## monoclinic Cs2CuCrS4 (C2/c)
r2SCAN+rVV10 results
electron mass (along b): 7.4 m_e
electron mass (at 3° from a): 12 m_e

## Cd3PCl3 (Pnma)
r2SCAN+rVV10 results
electron mass (along a): 0.26 m_e
electron mass (along b): 0.26 m_e
electron mass (along c): 0.27 m_e

## triclinic Hf2ON2 (P1)
DFT (r2SCAN) results
electron mass (at 22° from [10−1]): 0.64 m_e
electron mass (at 21° from [101]): 0.68 m_e
electron mass (at 22° from b): 0.75 m_e

## monoclinic C14H14Br2NbO4 (C2/c)
r2SCAN+rVV10 results
electron mass (along b): 13 m_e
electron mass (normal to the ab plane): 22 m_e

## monoclinic NaTiO(PO4) (P2_1/c)
DFT (r2SCAN) results
electron mass (along b): 3.4 m_e
electron mass (at 7° from [10−1]): 4.2 m_e
electron mass (at 12° from [101]): 8.0 m_e

## Li2UI6 (P-31m)
r2SCAN+rVV10 results
electron mass (in the ab plane): 11 m_e
electron mass (along c): 29 m_e

## monoclinic Tl3OsBr2Cl6 (C2/m)
r2SCAN+rVV10 results
electron mass (along b): 2.1 m_e
electron mass (at 4° from the normal to the bc plane): 5.4 m_e
electron mass (at 4° from c): 10 m_e

## triclinic C3H10N10O2 (P-1)
r2SCAN+rVV10 results
electron mass (at 3° from the normal to the ac plane): 12 m_e
electron mass (at 3° from a): 26 m_e

## rhombohedral KCo2CrCl8 (R-3)
r2SCAN+U+rVV10 results
electron mass (in the ab plane): 18 m_e

## Rb2MgZn2S4 (C2/m)
DFT (r2SCAN) results
electron mass (along b): 0.27 m_e
electron mass (at 2° from the normal to the bc plane): 0.28 m_e
electron mass (at 2° from c): 0.32 m_e

## monoclinic Bi2AlS4Br (C2/m)
r2SCAN+rVV10 results
electron mass (along b): 0.31 m_e
electron mass (at 13° from the normal to the bc plane): 0.45 m_e
electron mass (at 13° from c): 0.91 m_e

## rhombohedral Ba3In(BO3)3 (R-3)
DFT (r2SCAN) results
electron mass (in the ab plane): 0.75 m_e
electron mass (along c): 0.56 m_e

## rhombohedral LiTlGa2Cl8 (R-3)
r2SCAN+rVV10 results
electron mass (in the ab plane): 0.99 m_e
electron mass (along c): 6.1 m_e

## Rb4P2S6·6H2O (P21/c)
DFT (r2SCAN) results
electron mass (along b): 1.2 m_e
electron mass (at 4° from [10−1]): 1.2 m_e
electron mass (at 4° from [101]): 2.7 m_e

## rhombohedral Li3Pm3ZrSe8 (R-3m)
r2SCAN+rVV10 results
electron mass (in the ab plane): 0.44 m_e
electron mass (along c): 1.2 m_e

## Cs3KCo2Cl8 (P-3m1)
r2SCAN+U+rVV10 results
electron mass (in the ab plane): 32 m_e
electron mass (along c): 18 m_e

## monoclinic SrTi(PO4)2 (C2/m)
DFT (r2SCAN) results
electron mass (along b): 1.2 m_e
electron mass (at 2° from c): 23 m_e

## monoclinic CaNiTi2O6 (C2/c)
r2SCAN+U results
electron mass (at 2° from c): 9.0 m_e
electron mass (along b): 9.7 m_e
electron mass (at 2° from the normal to the bc plane): 19 m_e

## trigonal Cs3KW2S8 (P-3m1)
r2SCAN+rVV10 results
electron mass (in the ab plane): 1.5 m_e
electron mass (along c): 2.6 m_e

## hexagonal SnI2 (stannous iodide) (P6_3mc)
r2SCAN+rVV10 results
electron mass (in the ab plane): 0.27 m_e
electron mass (along c): 1.6 m_e

## orthorhombic CuGaHfSe3 (Cmcm)
DFT (r2SCAN) results
electron mass (along a): 0.20 m_e
electron mass (along c): 2.9 m_e
electron mass (along b): 3.6 m_e

## C24H26Co (P-1)
r2SCAN+rVV10 results
electron mass (at 4° from b): 3.2 m_e
electron mass (at 4° from [10−1]): 7.2 m_e
electron mass (at 16° from [101]): 24 m_e

## orthorhombic K2Hf2O5 (Pnna)
DFT (r2SCAN) results
electron mass (along b): 1.0 m_e
electron mass (along c): 1.7 m_e
electron mass (along a): 2.2 m_e

## triclinic NiNb2Te2O10 (P-1)
r2SCAN+U results
electron mass (at 18° from [11−1]): 1.0 m_e
electron mass (at 8° from [011]): 1.6 m_e
electron mass (at 23° from [1−10]): 2.5 m_e

## monoclinic RbNaRuO4 (P2_1/m)
DFT (r2SCAN) results
electron mass (at 3° from a): 20 m_e
electron mass (along b): 21 m_e

## RbYTe2O8 (C2/c)
DFT (r2SCAN) results
electron mass (at 5° from the normal to the ab plane): 0.43 m_e
electron mass (at 5° from a): 0.58 m_e
electron mass (along b): 0.64 m_e

## rhombohedral BaNiH6 (R-3m)
DFT (r2SCAN) results
electron mass (in the ab plane): 0.50 m_e
electron mass (along c): 0.48 m_e

## monoclinic Sr2NiF7 (P2_1/c)
r2SCAN+U results
electron mass (at 11° from the normal to the ab plane): 32 m_e

## trigonal Cs3CmSb2O6 (P-3m1)
DFT (r2SCAN) results
electron mass (in the ab plane): 1.3 m_e
electron mass (along c): 4.6 m_e

## monoclinic Ca2La2MgTi3O12 (P2_1/c)
DFT (r2SCAN) results
electron mass (along c): 0.59 m_e
electron mass (along b): 0.78 m_e

## triclinic NaBiGe2Cl8 (P-1)
r2SCAN+rVV10 results
electron mass (at 8° from [1−10]): 0.46 m_e
electron mass (at 4° from [11−1]): 2.8 m_e
electron mass (at 5° from [111]): 4.4 m_e

## monoclinic RbRh(PO4)2 (C2/m)
DFT (r2SCAN) results
electron mass (along a): 1.6 m_e
electron mass (along b): 3.6 m_e